Calculations on sulfur-site boron in triclinic Ge$_4$Se$_3$S (P-1, triclinic) (ordered alloy, chemical potentials referenced to the elemental phases) with rev-vdW-DF2 with HSE06 band edges (remark: not checked against measurements) yield a formation energy with Fermi level in mid gap of 3.36 eV and a most stable charge with Fermi level in mid gap of -1 e.

With HSE, we obtain for In on Si's site in GeSi3 (P-4m2) (an ordered alloy, on the 2g site with 2 Si + 2 Ge neighbours at a mean 2.38 Å, with the pure elements as reservoirs) (remark: not checked against measurements) a formation energy with Fermi level in mid gap of 1.19 eV, a most stable charge with Fermi level in mid gap of -1 e, a formation energy with Fermi level at valence band top (charge 0) of 1.49 eV and a formation energy with Fermi level at valence band top (charge -1) of 1.65 eV.

With rev-vdW-DF2 with HSE06 band edges, we obtain for tellurium-site indium in α-tellurium dioxide (using elemental reference phases for the atomic chemical potentials) (remark: not checked against measurements) a formation energy with Fermi level in mid gap of -0.79 eV and a most stable charge with Fermi level in mid gap of -1 e.

Calculations on hafnium-site chromium in monoclinic hafnium dioxide (using elemental reference phases for the atomic chemical potentials) with r2SCAN with HSE06 band edges (remark: not checked against measurements) yield a formation energy with Fermi level in mid gap of 5.21 eV and a most stable charge with Fermi level in mid gap of -1 e.

Calculations on W on Zr's site in ZrO2 (Pca21) (with the pure elements as reservoirs) with r2SCAN with HSE06 band edges (remark: not checked against measurements) yield a formation energy with Fermi level in mid gap of 4.85 eV and a most stable charge with Fermi level in mid gap of 2 e.

With rev-vdW-DF2 with HSE06 band edges, we obtain for fluorine at an interstitial site in bixbyite indium sesquioxide (using elemental reference phases for the atomic chemical potentials) (remark: a lower state may be missing; not checked against measurements) a formation energy with Fermi level in mid gap of -0.44 eV and a most stable charge with Fermi level in mid gap of -1 e.

With HSE, we obtain for nitrogen-site phosphorus in cubic boron nitride (F-43m, cubic) (using elemental reference phases for the atomic chemical potentials) (remark: not checked against measurements) a formation energy with Fermi level in mid gap of 6.80 eV, a most stable charge with Fermi level in mid gap of 0.00 e, a formation energy with Fermi level at valence band top (charge +1) of 6.45 eV and a formation energy with Fermi level at valence band top (charge 0) of 6.80 eV.

With r2SCAN+rVV10 with HSE06 band edges, we obtain for antimony-site arsenic in gallium antimonide (using elemental reference phases for the atomic chemical potentials) (remark: an unsure finite-size correction; not checked against measurements) a formation energy with Fermi level in mid gap of -0.27 eV and a most stable charge with Fermi level in mid gap of 0.00 e.

With rev-vdW-DF2 with HSE06 band edges, we obtain for aluminum at an interstitial site in cubic diamond (carbon) (using elemental reference phases for the atomic chemical potentials) (remark: a lower state may be missing; not converged with the cell's size; not checked against measurements) a formation energy with Fermi level in mid gap of 17.21 eV and a most stable charge with Fermi level in mid gap of -1 e.

With rev-vdW-DF2 with HSE06 band edges, we obtain for interstitial Zn in α-GeSe (Pnma) (with the pure elements as reservoirs) (remark: a lower state may be missing; not checked against measurements) a formation energy with Fermi level in mid gap of 0.98 eV and a most stable charge with Fermi level in mid gap of 0.00 e.

With HSE, we obtain for As on O's site in tetragonal PbTiO3 (P4mm) (on the 1b site with 1 Ti neighbours at a mean 1.76 Å, with the pure elements as reservoirs) (remark: not checked against measurements) a formation energy with Fermi level in mid gap of 6.24 eV, a most stable charge with Fermi level in mid gap of 3 e, a formation energy with Fermi level at valence band top (charge +3) of 1.52 eV and a formation energy with Fermi level at valence band top (charge -1) of 7.86 eV.

Calculations on hafnium-site germanium in monoclinic HZO (P2$_1$, monoclinic) (ordered alloy, chemical potentials referenced to the elemental phases) with r2SCAN with HSE06 band edges (remark: not checked against measurements) yield a formation energy with Fermi level in mid gap of 7.10 eV and a most stable charge with Fermi level in mid gap of 0.00 e.

Calculations on interstitial C in zinc-blende InSb (F-43m) (with the pure elements as reservoirs) with rev-vdW-DF2 with HSE06 band edges (remark: an unsure finite-size correction; a lower state may be missing; not checked against measurements) yield a formation energy with Fermi level in mid gap of 4.55 eV and a most stable charge with Fermi level in mid gap of 1 e.

With r2SCAN with HSE06 band edges, we obtain for scandium-site tantalum in monoclinic scandium aluminum nitride ScAl$_7$N$_8$ (Cm, monoclinic) (ordered alloy, chemical potentials referenced to the elemental phases) (remark: not checked against measurements) a formation energy with Fermi level in mid gap of 1.74 eV and a most stable charge with Fermi level in mid gap of 2 e.

Calculations on manganese at an interstitial site in aluminum nitride (using elemental reference phases for the atomic chemical potentials) with r2SCAN with HSE06 band edges (remark: a lower state may be missing; not checked against measurements) yield a formation energy with Fermi level in mid gap of 6.01 eV and a most stable charge with Fermi level in mid gap of 1 e.

Calculations on selenium-site oxygen in monoclinic arsenic(III) selenide (C2/m, monoclinic) (4i Wyckoff site, 3 As neighbours, mean distance 2.64 Å, chemical potentials set to the elemental phases) with HSE (remark: a lower state may be missing; not checked against measurements) yield a formation energy with Fermi level in mid gap of -0.98 eV, a most stable charge with Fermi level in mid gap of 0.00 e, a formation energy with Fermi level at valence band top (charge 0) of -0.98 eV and a formation energy with Fermi level at valence band top (charge -2) of 0.36 eV.